Computed values

* CuIn2Se3Cl (Cm): TM electron band mass 0.14 m0
* SrYSe2F (P4/nmm, no. 129): mBEEF electron band mass 0.38 m0
* Y3In3SeS5 (Cm): PBEsol (remark: doubtful) electron band mass 0.37 m0
* MgBeSi2As3P (P1, no. 1): HSE06 electron band mass 0.36 m0
* Bi2Sb4SeTe8 (C2/m, no. 12): HSEsol electron band mass 0.11 m0
* Sn3S4Se2 (R3, no. 146): HISS electron band mass 0.41 m0
* MgCdZn2Se4 (Cm): r2SCAN electron band mass 0.14 m0
* Pb5S2I6 (C2/m), sheet, 3 layers: vdW-DF-cx electron band mass 0.39 m0
* NaB6C (Amm2, no. 38): HSE12s electron band mass 0.34 m0
* ordered Hg0.2Zn0.8S0.2Te0.8 (R3m, no. 160): HISS+SOC electron band mass 0.12 m0
* ordered Sr2PCl0.5Br0.5 (P2/m, no. 10): LDA (remark: doubtful) electron band mass 0.39 m0
* InAl4AsSb2P2 (Imm2): r²SCAN+D3(BJ) (remark: doubtful) electron band mass 0.37 m0